When AgBi2IrO8 (space group Cmmm) is calculated with DFT (r2SCAN), the total magnetic moment per atom is 0.00 Bohr magnetons per atom.